DFT results

HfO2(-111) (monoclinic, hydroxylated, 2.3 terminal OH nm⁻² + 2.3 bridging OH nm⁻²), surface Hf atom (bonded to 6 O, and to O of the adsorbate; 1.6 Å below the adsorbate-free surface's top heavy atom; one of 2 alike) beside the adsorbed product of the step O-H* + Si(OEt)4 → O-Si(OEt)3* + EtOH, coverage 0.76 per nm²
functional: r²SCAN ΔSCF on r²SCAN+rVV10 geometries
remark: its lab check passed, but had no case like this; the product may have lower forms; less sure for a transition metal in a compound
EB(Hf 4f7/2) − EB(substrate Hf 4f7/2): 0.18 eV
Hf 4f7/2 XPS shift due to initial-state effects, measured from the substrate's own peak: 0.05 eV
Hf 4f7/2 core-level shift from the substrate line (final-state part only): 0.13 eV

a-Si3N4 surface bearing 4.3 NH2 groups and 4.3 NH groups per nm², reaction [C2H2N3]* + Ru(tmm)(CO)3 → [C2H2N3]Ru(tmm)(CO)2* + CO (Ru(tmm)(CO)3 = tricarbonyl(trimethylenemethane)ruthenium) at a full inhibitor layer of 1,2,4-triazole (bound by triazole + NH2* → C2H2N3* + NH3; 3.4 per nm²), less one molecule per cell,, 1.16 nm² cell, gas at 10 Pa
functional: transition-state theory on optB88-vdW//r²SCAN+rVV10
remark: not checked against measurements; from a constrained structure, not a true saddle; its edge-sharing tetrahedra may be unusually reactive; one patch of a glass that a learned potential made; the slab has a lower form; with estimated vibrations
Arrhenius activation energy of the surface reaction starting from the adsorbed state at 250 °C: 1.05 eV
log10(k/s⁻¹) from the adsorbed state at 250 °C: 3.4
log10 of the reverse rate constant in s⁻¹ at 250 °C: 11.3
log10 of the reaction probability at 250 °C: -6.0

amorphous SiO2 with 4.1 OH per nm², reaction OH* + PhCOOH → C7H5O2* + H2O (PhCOOH = benzoic acid), 1.45 nm² cell, gas at 10 Pa
functional: transition-state theory on r²SCAN+rVV10
remark: this method missed its lab check on sticking probabilities; an unconfirmed saddle; one patch of a glass that a learned potential made; the slab has a lower form; with estimated vibrations
log10(r_net / s⁻¹) per site at 150 °C, competing reactions neglected: 0.2
log10(r_net / s⁻¹) per site at 250 °C, competing reactions neglected: 1.1
log10(r_net / s⁻¹) per site at 350 °C, competing reactions neglected: 0.8
log10(r_net / s⁻¹) per site at 450 °C, competing reactions neglected: 0.7

amorphous oxide with a metal composition of In:Ga:Zn = 2:1:2, O atom (bonded to 3 In and 1 Ga; 3.31 Å from the defect) at an O vacancy (charge 0; the missing O was bonded to 1 In and 2 Ga; nearest metals Ga at 1.6 Å, Ga at 1.6 Å, In at 2.7 Å, Ga at 3.2 Å and Zn at 3.3 Å)
functional: r2SCAN
remark: such values missed their lab check; a learned potential made the glass
nuclear quadrupole coupling constant C_Q of ¹⁷O: -3.49 MHz
ηQ: 0.63

wurtzite GaN doped with 8.33% Yb on the cation sites, stress-free, one quasi-random Ga44Yb4N48 cell
functional: HSE06
remark: the same calculation in r2SCAN+rVV10 missed its lab check
ε∞,⊥: 5.21
high-frequency dielectric constant parallel to the c axis: 5.34

reaction Al(dmap)(CH3)* → Al(dmap)* + CH3* on Al/Ni-terminated NiAl(110), dmap: 1-dimethylamino-2-propoxide
functional: RPBE//rev-vdW-DF2
ETS − EIS, with the adsorbed reactant as initial state: 0.93 eV

CoSi growth by thermal ALD from Co(C5H5)(CO)2 and then SiH2I2 on CoSi(100) with Co/Si termination, doses: 10 Pa for 2 s then 100 Pa for 10 s, with 5 s purges
functional: a mean-field microkinetic model on RPBE//rev-vdW-DF2 (worse than guessing on published processes)
remark: this model missed its lab check; growth from the precursor alone may be false; the model has no sink for the precursor's carbon, so any that stays limits growth; some by-products' volatility is assumed; no growth of CoSi, with solid C favoured; that may be false, as this functional puts deposition too far uphill; not yet steady
net areal density of Co atoms added per cycle at 100 °C: 0.00 atoms/nm²
net areal density of Si atoms added per cycle at 100 °C: 0.0051 atoms/nm²
net areal density of Co atoms added per cycle at 200 °C: 0.070 atoms/nm²
net areal density of Si atoms added per cycle at 200 °C: 0.14 atoms/nm²

the gas-phase dissociation RuCpH(CO)2 → RuH(CO)2 + Cp
functional: PBE0-D3(BJ)//ωB97X-D3(BJ)
remark: not checked against measurements
0 K bond dissociation energy: 4.48 eV

a-InGaZnO4 (low density, 5.53 g/cc), In atom (bonded to 6 O at 2.12 to 2.47 Å), defect-free, quenched sample 6
functional: r2SCAN
remark: such values missed their lab check, which had only other elements; a learned potential made the glass
¹¹⁵In C_Q: 128 MHz
ηQ: 0.77

bare Ru(0001), reaction CoCp(CO)2 → C7H4CoO2* + H* (by C-H scission; CoCp(CO)2 = dicarbonyl(cyclopentadienyl)cobalt) at a full inhibitor layer of butanethiol (bound by BuSH → C4H9S* + ½ H2; 5.7 per nm²), 1.57 nm² cell
functional: optB88-vdW//r²SCAN+rVV10
remark: not checked against measurements; the inhibitors move aside, over an unknown barrier
ΔEr for forming the adsorbed products from the non-interacting reactants: 2.11 eV

Si(100)-(2×1), with one H on each dimer atom, reaction Si-H* + GeCl4 → Si-Cl* + GeHCl3, 1.18 nm² cell
functional: r²SCAN+rVV10
dTS(Si–Cl) of the bond formed in the reaction: 2.73 Å
dTS(Ge–H) of the bond formed in the reaction: 1.67 Å
dTS(Si–H) of the bond cleaved in the reaction: 1.68 Å
dTS(Ge–Cl) of the bond cleaved in the reaction: 2.45 Å
minimum possible magnitude of the transition state's imaginary frequency: 144 cm⁻¹
ZPE(TS) − ZPE(separated reactants): -0.02 eV

Ga2O3 with an amorphous structure, O atom (bonded to 3 Ga; 3.69 Å from the defect) at an O vacancy holding one H (charge +1; as H on metal; the missing O was bonded to 3 Ga; nearest metals Ga at 1.8 Å, Ga at 2.0 Å, Ga at 2.3 Å, Ga at 3.1 Å and Ga at 3.2 Å)
functional: HSE06 on r²SCAN geometries
remark: such values missed their lab check; a learned potential made the glass
nuclear quadrupole coupling constant C_Q of ¹⁷O: 5.53 MHz

gas-phase reaction MgCp2(NHMe2) → MgCp2 + HNMe2
functional: a collision-limit estimate on ωB97M(2)//PBE0-D3(BJ)
remark: not checked against measurements; at the collision or kT/h limit
maximum possible log10 k∞ at 300 °C, k∞ in s⁻¹: 13.1

gas-phase dissociation WCp(CO)2(NO) → W(CO)2(NO) + Cp
functional: r²SCAN-D4//ωB97X-D3(BJ)
remark: not checked against measurements
0 K bond dissociation energy: 5.47 eV

ZrO2 in the polar orthorhombic Pca2_1 phase, (111) film at 0% biaxial strain, uniform polarization reversal with oxygen crossing the cation planes, through Pbcm
functional: r2SCAN
remark: the same calculation in r2SCAN+rVV10 missed its lab check; real films switch at far lower fields
Ec,int from the path's maximum slope, forward direction: 14.7 MV/cm
intrinsic switching field from the maximum slope of the energy path, backward: 14.7 MV/cm

surface reaction CH3N_ads → CH3_ads + N_ads on single-crystal Cu(111)
functional: harmonic transition-state theory on optB88-vdW//rev-vdW-DF2
remark: the same calculation in rev-vdW-DF2 missed its lab check on barriers
log10 kf(200 °C) in s⁻¹: -8.7
log10 kf(300 °C) in s⁻¹: -4.8
log10 kf(400 °C) in s⁻¹: -2.1
log10 kb (s⁻¹ per site, unit coverages) at 300 °C: 7.1

SiClF2* → SiClF* + F* on Ru/Si-terminated RuSi(110) with the CsCl structure
functional: rev-vdW-DF2
transition-state Si–F bond length for the bond being broken: 2.84 Å
abs(ν_imag) at the TS, rigid slab: 26 cm⁻¹
net QTAIM charge on the adsorbate in the transition state: -0.61 e
zero-point vibrational energy correction to the forward reaction barrier: -0.03 eV

an adlayer of N(CH3)3 on Al-terminated RuAl(100), 1.07 nm² cell
functional: optB88-vdW//rev-vdW-DF2
remark: not checked against measurements
ΔE_ads per adsorbate (mean, 0.9 nm^-2, negative = exothermic): -1.05 eV
ΔE_ads per adsorbate (mean, 1.9 nm^-2, negative = exothermic): -1.01 eV
ΔE_ads per adsorbate (mean, 2.8 nm^-2, negative = exothermic): -0.99 eV

regular Hf-O bond near the interface of monoclinic HfO2(001) on amorphous SiO2, 0.3 Å into the monoclinic HfO2 from interface 1, total charge 0, reaction: Hf-O + NH3 → Hf-NH2 + H-O
functional: r²SCAN+rVV10
remark: one path at one site in one model; not checked against measurements
activation energy of the forward reaction: 2.24 eV
reverse activation energy: 0.74 eV
reaction energy (negative = exothermic): 1.49 eV

isolated system of one neutral chromium atom and one neutral xenon atom, lowest electronic state found, spin-unrestricted
functional: scalar-relativistic r²SCAN
mean-square total spin ⟨S²⟩ at a distance of 0.7 Å: 0.00
mean-square total spin ⟨S²⟩ at a distance of 0.8 Å: 0.00
mean-square total spin ⟨S²⟩ at a distance of 0.9 Å: 0.00
mean-square total spin ⟨S²⟩ at a distance of 1 Å: 2.01
mean-square total spin ⟨S²⟩ at a distance of 1.1 Å: 2.01
mean-square total spin ⟨S²⟩ at a distance of 1.2 Å: 6.01

*NH3 + *I → *NH2 + *HI on Mo(321)
functional: harmonic transition-state theory on r²SCAN+rVV10//rev-vdW-DF2
remark: the same calculation in rev-vdW-DF2 missed its lab check on barriers
log10 of the forward rate constant in site⁻¹ s⁻¹ at 200 °C and unit coverages: -3.0
log10 of the forward rate constant in site⁻¹ s⁻¹ at 300 °C and unit coverages: -0.4
log10 of the forward rate constant in site⁻¹ s⁻¹ at 400 °C and unit coverages: 1.5
log10 kb (s⁻¹ per site, unit coverages) at 300 °C: 10.2

Al2O3/Al0.25Ga0.75N(0001), O vacancy (charge +2; 3.2 Å into the amorphous Al2O3 from the interface at the N face (000-1) of Al0.25Ga0.75N; nearest its centre are O at 2.4 Å, Al at 2.4 Å and Al at 2.5 Å) in a stack
functional: PBEsol on HSE06 geometries
remark: atoms' shifts narrowly missed their lab check; one small model of the interface; the glass has partly ordered; includes a wider rearrangement of the stack; atoms move off their sites
defect-induced initial-state O 1s core-level shift for one atom 2.4 Å from the defect center: 0.73 eV
defect-induced initial-state Al 2p core-level shift for one atom 2.4 Å from the defect center: 0.06 eV
defect-induced initial-state Al 2p core-level shift for one atom 2.5 Å from the defect center: 0.46 eV
defect-induced O 1s core-level binding energy shift (initial-state approximation, single atom at 2.6 Å from the defect centre, lower-valued of 2 groups there): 0.28 eV
initial-state O 1s BE shift due to the defect for the atom with the higher of 2 distinct values 2.6 Å from its center: 0.95 eV
defect-induced initial-state O 1s core-level shift for one atom 2.7 Å from the defect center: 1.32 eV

the aqueous equilibrium [FeF3(H2O)2]⁻ ⇌ [FeF3(OH)]²⁻ + H2O + H⁺
functional: ωB97M-V/SMD//B3LYP-D4 with no outer waters and a literature proton hydration energy
remark: this method missed its lab check; the method's mean absolute error on like measurements is 4.1 log units
pKa (25 °C): 12.8
ΔG° of reaction at 25 °C: 73.0 kJ/mol

WSi2(112) surface reaction cyclo[CH2CH2CH2CH2CH2CH2]* → cyclo[CH2CH2CH2CH2CH2CH]* + H* (tetragonal crystal structure, silicon termination)
functional: optB88-vdW//rev-vdW-DF2
remark: the same calculation in rev-vdW-DF2 missed its lab check
ETS − EIS, with the adsorbed reactant as initial state: 1.41 eV
saddle-point energy with respect to the gaseous reactant: 0.84 eV

amorphous oxide with a metal composition of In:Ga:Zn = 5:1:6, In atom (bonded to 5 O; to 6 O without the defect; 3.44 Å from the defect) at an O vacancy (charge +2; the missing O was bonded to 1 In, 1 Ga and 1 Zn; nearest metals Zn at 2.4 Å, Ga at 2.7 Å, In at 2.8 Å, Zn at 3.2 Å and Zn at 3.3 Å)
functional: HSE06 on r²SCAN geometries
remark: such values missed their lab check, which had only other elements; a learned potential made the glass; the sign means little, as η is near 1
¹¹⁵In C_Q: -215 MHz

ordered Sc0.125Al0.875N in #8, point defect Ti_Sc, an ordered alloy
functional: DD-RSH-CAM
remark: this method missed its lab check on levels
zero-phonon energy for hole capture at a centre of charge 0: 4.16 eV
reorganization energy for hole capture by the q = 0 defect: 0.97 eV
mean energy of the phonons coupled to hole capture by a centre of charge 0: 89 meV
Huang–Rhys factor S (lower bound, hole capture, q = 0): 10.9
classical barrier for nonradiative hole capture in charge state 0: 2.64 eV
PL peak position for radiative hole capture by the 0 charge state: 3.19 eV

the aqueous cleavage of the Si-N bond of Si(NH2)2F-NHSiH3 (a cluster model of silicon nitride) by water (helped by ethylenediamine), 3 further explicit waters, etchant at 1 mol/L, associative path
functional: r²SCAN-D4/SMD//B3LYP-D4
remark: this method missed its lab check
Gibbs free energy of the reactant complex relative to the separated reactants at 25 °C: 17.8 kJ/mol
Gibbs energy of activation Δ‡G for TS1 measured from the isolated reactants (formation of the Si-O bond, 25 °C): 43.8 kJ/mol
ΔG(INT1, adduct) at 25 °C relative to separated reactants: 24.6 kJ/mol
G_rel of the 2nd TS (H transfer, 25 °C, reference: reactants at infinite separation): 23.2 kJ/mol
Gibbs free energy of the second intermediate (adduct) relative to the separated reactants at 25 °C: 9.3 kJ/mol
ΔG(TS3, H transfer) vs. separated reactants at 25 °C: 15.8 kJ/mol

Ru substituting for one Co atom at a depth of 0.7 Å in Si-terminated CoSi2(111)
functional: rev-vdW-DF2
remark: this method missed its lab check on pure metals; the thin clean slab is slightly more stable with its upper planes slid; reference state: a whole plane shifted sideways, so it may depend on the slab's size
energy change on moving the impurity to this site from an equivalent site 3.8 Å below the surface: -0.37 eV

N on O's site in amorphous In-Ga-Zn oxide (In:Ga:Zn = 1:3:2), at an O site originally bonded to Ga at 1.84 Å, Zn at 1.89 Å, In at 2.16 Å
functional: DD-PBE0
remark: a learned potential made the glass; not checked against measurements, and a related check on crystals missed; a single hole may be bound too weakly; one site in one model; may include the glass's own relaxation
effective two-electron correlation energy (U_eff): 0.82 eV

InAs (F-43m) with Te on 3.12% of the As sites (5.6×10²⁰ cm⁻³), periodic array of neutral dopants, at the undoped r2SCAN+rVV10 lattice, no spin-orbit coupling
functional: HSE06 on r²SCAN geometries
remark: not checked against measurements
host-core-aligned shift of the valence band maximum (VBM) with doping: -0.059 eV
spectral weight PKm(k) of the valence band edge state: 99 %
VBM weight on Te: 2.5 %
dopant-induced CB edge shift (host-core reference): -0.051 eV
spectral weight retained by the conduction band edge: 99 %
projection of the CBM state onto Te: 1.0 %

gas-phase reaction Mo(NtBu)2H2 → Mo(NtBu)2H + H
functional: a collision-limit estimate on ωB97M-V//PBE0-D3(BJ)
remark: not checked against measurements
maximum possible log10 k∞ at 200 °C, k∞ in s⁻¹: -16.1
maximum possible log10 k∞ at 300 °C, k∞ in s⁻¹: -10.3
maximum possible log10 k∞ at 400 °C, k∞ in s⁻¹: -6.3

the gas-phase dissociative electron attachment e⁻ + GaMe2Ph → GaMePh⁻ + CH3
functional: r²SCAN-D4//ωB97X-D3(BJ)
remark: not checked against measurements
0 K thermochemical threshold energy: 1.86 eV